With LAK on r2SCAN geometries, we obtain for an O atom (bonded to 1 In and 3 Zn; 3.56 Å from the defect) at interstitial H (charge -1; as a hydroxyl; nearest metals Zn at 2.5 Å, Zn at 2.6 Å, Zn at 2.7 Å, Zn at 2.7 Å and In at 2.9 Å) in amorphous InZnO_x (In/Zn = 1/3) (remark: such values missed their lab check; a learned potential made the glass; it may ionize in a larger cell; metals trap two of the electrons, and in HSE06 such forms are almost never as stable as charge +1; includes a lasting rearrangement of the glass) a quadrupole coupling C_Q of ¹⁷O of 2.34 MHz. Calculations on a single interstitial Ni atom in a-Zn2SiO4 (in the +3 charge state, mean over the most stable site of each cell) with r²SCAN (remark: a learned potential made the glass) yield a Bader charge of Ni of 1.48 e and a net spin moment of 1 μB. Calculations on the reaction TiCpCl3* → Ti(cyclo[CCHCHCHCH])Cl3* + H* on Al-terminated γ-TiAl(110) precovered with 17.5 Al per nm² (in-plane cell area 1.37 nm²) with harmonic transition-state theory on RPBE//rev-vdW-DF2 (remark: the barrier may be too low, as DFT didn't follow the whole path; the saddle is mainly another motion than the bond's breaking; may be too fast, as any rise to the separated fragments isn't counted) yield a log10 of the reaction probability per collision from the gas (300 °C) of -16.4. Calculations on solid Sc(C12H19N2)(C5H5)2 (C12H19N2 has SMILES CC(C)N=C([N-]C(C)C)C1=CC=CC1) (hypothetical molecular crystal built by substitution into the Y analogue's structure, P21/c, 4 f.u. per primitive cell) with rev-vdW-DF2 (remark: this method missed its lab check on differences between like compounds; this functional's sublimation energies depend on the pseudopotentials) yield a static sublimation energy (no vibrations) of 132.8 kJ/mol, a sublimation enthalpy at 298 K (estimated as the static energy minus 2RT) of 127.9 kJ/mol, an energy to separate the crystal into unrelaxed molecules of 141.7 kJ/mol and an energy change of a free molecule on relaxing from its shape in the crystal of -8.9 kJ/mol. With HSE06 at r2SCAN's lattice, we obtain for N on P's site next to a vacancy of P in zinc-blende GaP [F-43m] (charge -1, C1 symmetry, local vibrational mode: the 2nd highest of 3) a harmonic wavenumber (64-site cell, one k-point) of 501 cm-1. Calculations on an As vacancy near the interface of pseudomorphic In0.5Al0.5As on In0.5Ga0.5As(001) (5.1 Å into the In0.5Al0.5As from interface 1, at a site bonded to 2 Al + 2 In, Fermi level at the VBM of In0.5Ga0.5As, against grey As) with HISS (remark: one site in one model; not checked against measurements) yield a formation energy (charge +1) of 2.82 eV, a formation energy (charge 0) of 3.91 eV and a formation energy (charge -1) of 4.90 eV. With r²SCAN, we obtain for one impact of a neutral 50 eV Ar atom on low-quartz SiO2(0001) with 9.7 geminal silanols per square nanometre, in which 9.7 OH per square nanometre have been exchanged for Cl (normal incidence at 0 K, aimed 0.1 Å off the highest Si, the path missing an Cl 1.5 Å above the top by 1.31 Å and a top-level Si by 0.10 Å, when the force on the projectile is largest) (remark: not checked against measurements; one trajectory, not a mean) a potential energy (relative to the slab at rest and the projectile far away) of 17.82 eV. Calculations on an O atom (bonded to 4 Zn; 3.84 Å from the defect) at interstitial H (charge +1; as a hydroxyl; nearest metals Zn at 2.3 Å, Zn at 2.5 Å, Zn at 2.5 Å, Zn at 2.6 Å and Zn at 2.7 Å) in amorphous GaZnO_x (Ga/Zn = 1/5) with LAK on r2SCAN geometries (remark: such values missed their lab check; a learned potential made the glass) yield a quadrupole coupling C_Q of ¹⁷O of -1.82 MHz. With r²SCAN, we obtain for an O atom (bonded to 1 In, 1 Ga and 1 Zn; 2.95 Å from the defect) at an O vacancy (charge 0; the missing O was bonded to 1 Ga and 3 Zn; nearest metals Zn at 1.5 Å, Ga at 1.6 Å, Zn at 2.0 Å, Zn at 2.7 Å and Zn at 3.5 Å) in amorphous 1:3:6 indium-gallium-zinc oxide (remark: such values missed their lab check; a learned potential made the glass) a quadrupole coupling C_Q of ¹⁷O of 5.50 MHz and a field-gradient asymmetry η of 0.48. With transition-state theory with Eckart tunneling on ωB97M-V//ωB97X-D3(BJ), we obtain for the protolytic ligand exchange Ir(Me-amd)(CO)2 + HCl → IrCl(CO)2 + HMe-amd in the gas phase (HMe-amd: N,N'-dimethylacetamidine, Me-amd: N,N'-dimethylacetamidinate) (remark: this method missed its lab check on rates; overstated, as the saddle lies below the reactants; the pair may be trapped as a complex) a log10 of the reaction probability per collision (100 °C, high-pressure limit) of -7.2, a log10 of the reaction probability per collision (200 °C, high-pressure limit) of -5.3, a log10 of the reaction probability per collision (300 °C, high-pressure limit) of -5.0 and a log10 of the reaction probability per collision (400 °C, high-pressure limit) of -4.9. Calculations on a Mo atom (in F6Mo; bonded to 6 F, and to O of the surface) of reacted MoF6 (turned into F6MoO (with O from the slab, on Ga)) on (0001) face of GaN with three quarters of its outermost gallium atoms bound to OH and the remainder to H2O (adsorbed at a surface density of 0.95 × 10¹⁴ per cm²) with r2SCAN ΔSCF on r2SCAN+rVV10 geometries (remark: not checked against measurements; the slab has an unscreened polarization field; the surface is metastable, as it has a lower form; other products may be lower; less sure for a transition metal in a compound) yield an initial-state part of the Mo 3d5/2 shift (relative to Mo bonded to 6 F in gaseous MoF6) of -2.41 eV. With DD-PBE0, we obtain for interstitial oxygen in low-density amorphous InGaZnO4 (4.75 g/cm³) (per-site values, averaged) (remark: a learned potential made the glass; not checked against measurements; it may sooner change its charge at most sites; a lower hop is often missed) a lowest single-hop barrier (charge 0, the O-O bond passes to another pair of O) of 1.76 eV. Calculations on the fluorine–fluorine complex (F_{O}–F_{O}) in monoclinic zirconium dioxide [P21/c] (charge +1, spin 1/2, on the O site with 3 Zr at a mean 2.09 Å and the O site with 3 Zr at a mean 2.09 Å, about C1 symmetry, nucleus: Zr with 7 O at 2.05 to 2.25 Å, 3.34 Å from the atom with the most spin) with HSE06 (remark: hardly checked against measurements for such a metal; much of the isotropic part may be the PAW potential's error; the isotropic part is numerically unsure by about 3 MHz; the orbital term is left out, and may be large; the isotropic part lacks core polarization) yield a principal ⁹¹Zr hyperfine value (smallest in size) of -5.47 MHz, a principal ⁹¹Zr hyperfine value (middle in size) of -8.08 MHz and a principal ⁹¹Zr hyperfine value (largest in size) of -8.27 MHz. Calculations on the reaction H(surface) + HBr(g) → Br(surface) + H2(g) on 4H-SiC(000-1), with one H on each top C atom, after replacing 3.1 H per nm² by Br (0.98 nm² cell) with rev-vdW-DF2//r2SCAN+rVV10 (remark: r2SCAN+rVV10 missed its lab check on metals; on the hexagonally stacked one of this polytype's two terraces) yield a mean reaction energy (from zero up to this coverage) of 0.42 eV and a mean reaction energy (from 1.0 per nm² up to this coverage) of 0.43 eV. Calculations on Pca2₁ ZrO2 with Ge on 3.12% and Sn on 3.12% of the cation sites (stress-free, one Zr30GeSnO64 SQS, homogeneous ferroelectric reversal, oxygen shifting across the cation planes via the Pbcm phase) with r2SCAN+rVV10 yield a volume per cation site (at the transition state) of 32.85 Å³ and a calculated band gap (at the transition state) of 4.11 eV. With r2SCAN molecular dynamics, we obtain for one impact of a neutral 5 eV F atom on clean Si(100)-p(2×2) with buckled dimers (normal incidence, aimed 0.1 Å from the topmost Si atom, impact parameters 0.10 Å to top-layer Si and 1.82 Å to Si lying 1.4 Å below the top, slab temperature 0 K) (remark: the total energy wasn't well conserved; one trajectory, not a mean) a greatest recoil energy of any of the slab's Si atoms of 9.26 eV. Calculations on the magnesium–tin complex (Mg_{Hf}–Sn_{Hf}) in baddeleyite-type hafnia (spin-1/2 center with charge -1 and roughly C1 symmetry) with HSE06 (remark: this charge is never the stable one) yield a net spin on all the Hf atoms of -0.02 electrons, a net spin on all the Mg atoms of 0.00 electrons, a net spin on all the O atoms of 1.02 electrons and a net spin on all the Sn atoms of -0.01 electrons. Calculations on the reaction Ni(CH2CHCH2)(Cp)* → Ni(CH2CHCH2)* + (Cp)* on Ni-terminated δ-Ni2Si(100) (axes b < a < c) precovered with 7.6 H per nm² (in-plane cell area 1.05 nm²) with harmonic transition-state theory on RPBE//rev-vdW-DF2 (remark: the layer rearranges into a higher form than its reference, and a lower one may exist; may be too fast, as any rise to the separated fragments isn't counted) yield a log10 of the reaction probability per collision from the gas (300 °C, if the layer doesn't block it) of -9.0. With ωB97X-D3(BJ), we obtain for a reaction intermediate (BCl3 + GeH2 → BCl2GeH2Cl, insertion, gas phase) (on the singlet surface but off the reaction path, with the old bonds as well as the new) a B-Cl distance (bond that the reaction breaks) of 1.94 Å, a B-Cl Mayer bond order (bond that the reaction breaks) of 0.84, a B-Ge distance (bond that the reaction forms) of 2.56 Å, a B-Ge Mayer bond order (bond that the reaction forms) of 0.19, a Ge-Cl distance (bond that the reaction forms) of 2.38 Å and a Ge-Cl Mayer bond order (bond that the reaction forms) of 0.56. With HSE06, we obtain for interstitial H near the interface of HfO2/SiO2 on Si0.75Ge0.25(001) strained to Si (0.3 Å into the amorphous SiO2 from interface 4, the lower (001) face of Si0.75Ge0.25 against SiO2, bonded to 1 O at charge +1, bonded to 1 Si at charge -1) (remark: one site in one model; not converged with the cell's size; its depth differs with its charge; this method missed its lab check) a transition level above valence band of Si0.75Ge0.25 (+1/-1) of 0.16 eV, a transition level below conduction band of Si0.75Ge0.25 (+1/-1) of 0.75 eV, a transition level above valence band of amorphous HfO2 (+1/-1) of 3.67 eV, a transition level below conduction band of amorphous HfO2 (+1/-1) of 1.88 eV, a transition level above valence band of amorphous SiO2 (+1/-1) of 4.24 eV and a transition level below conduction band of amorphous SiO2 (+1/-1) of 3.23 eV. With HSE06, we obtain for interstitial K in MgZnO2 [Pmc21] (an ordered alloy) a distance from the K atom to its nearest neighbour, O (charge +1) of 2.26 Å. With RPBE ΔSCF on r2SCAN+rVV10 geometries, we obtain for a surface Rh atom (bonded to 9 Rh, and to Cu of the adsorbate; level with the adsorbate-free surface's top heavy atom; one of 3 alike) beside the adsorbed product of the step Cu(acac)2 → Cu(acac)* + acac* on clean Rh(111) (adsorbed at a surface density of 1.01 × 10¹⁴ per cm²) (remark: its lab check passed, but had no case like this; the product may have lower forms) a core-level Rh 3d5/2 binding energy (from the Fermi level, calibrated to one measured line) of 306.88 eV and a core-level Rh 3d5/2 binding-energy shift (relative to the substrate's own line) of -0.34 eV. Calculations on Si3H8 adsorbed on Si-terminated CoSi2(111) with 4.0 Cp groups per nm² adsorbed beforehand (in-plane cell area 1.49 nm²) with rev-vdW-DF2 (remark: this method missed its lab check on clean surfaces; the layer has a lower arrangement that the search missed; the clean surface's cell may differ in width) yield a change in adsorption energy from the clean surface (positive if weaker) of -0.08 eV. Calculations on the carbon–zirconium complex (C_{O}–Zr_{Al}) in α-aluminum oxide (charge +1, atom: O with 3 Al at 1.81 to 2.11 Å and 1 Zr at 1.98 Å, 2.0 Å from the defect) with HSE06 ΔSCF on r2SCAN geometries (remark: such values missed their lab check) yield a core-level O 1s binding-energy shift (relative to the perfect crystal) of 0.24 eV.